Simulation summary

Within LAK on r2SCAN geometries, an In atom (bonded to 6 O; 3.99 Å from the defect) at an O vacancy holding one H (charge -1; as H on metal; the missing O was bonded to 2 In and 2 Zn; nearest metals Zn at 1.8 Å, In at 1.9 Å, In at 1.9 Å, Zn at 2.5 Å and Zn at 3.1 Å) in amorphous mixed oxide of indium, gallium and zinc in the atomic proportions 5:1:6 (remark: such values missed their lab check, which had only other elements; a learned potential made the glass; the structure isn't a minimum in HSE06; metals trap two of the electrons, and in HSE06 such forms are almost never as stable as charge +1) is found to have an indium-115 quadrupolar coupling C_Q of -145 MHz. Within r2SCAN+rVV10//rev-vdW-DF2, the reaction Al(CH3CH(CH2)CH3)3* → Al(CH3CH(CH2)CH3)2* + CH3CH(CH2)CH3* on Al/Ni-terminated NiAl(110) precovered with 2.4 Me-amd per nm² (1.64 nm² cell, Me-amd: N,N'-dimethylacetamidinate) (remark: the same calculation in rev-vdW-DF2 missed its lab check on clean surfaces' barriers; the layer rearranges into a higher form than its reference, and a lower one may exist; any barrier to entering the layer is left out) is found to have a transition-state energy referenced to the vapour-phase reactant of -0.45 eV.